Simulation summary

With HSE06 ΔSCF on r²SCAN+rVV10 geometries, we obtain for an N atom (bonded to 2 H and N) of intact adsorbed N2H4 on dried amorphous SiO2 surface with strained, exposed Si and a free OH density of 1.4 nm⁻² (0.69 nm⁻² coverage) (remark: not checked against measurements; one small patch, and a learned potential made the glass; the surface is metastable, as it has a lower form) a N 1s core-electron binding energy shift (ΔCEBE) relative to N bound to 2 H and N in an isolated N2H4 molecule of 1.13 eV.

With PBEsol ΔSCF on r²SCAN+rVV10 geometries, we obtain for an N atom (bonded to 3 H, and to Si of the surface; donating an H bond to N) of intact adsorbed NH3 on amorphous Si3N4 with 4.3 NH2 and 4.3 NH per nm² (coverage 0.86 per nm²) (remark: not checked against measurements; one small patch, and a learned potential made the glass; the surface is metastable, as it has a lower form) a N 1s binding energy shift relative to N bonded to 3 H in gas-phase NH3 of -1.00 eV.